Calculated properties

GGA-PBEsol run on SnGe5Se6 (P2/m) finished: formation energy = -0.26 eV per atom